Compound	Space group	Theory	Result
Ruddlesden–Popper Sr3Fe2O5F2	-	r2SCAN	crystallographic density Dx 5.09 g/cc; energy relative to competing phases 18 meV atom⁻¹; cohesive energy (E_coh) 5.39 eV per atom
ZrFeSb	F-43m	r2SCAN	crystallographic density Dx 7.60 g/cc; energy relative to competing phases 117 meV atom⁻¹; cohesive energy (E_coh) 4.73 eV per atom; D(EF) 0.38 per eV per atom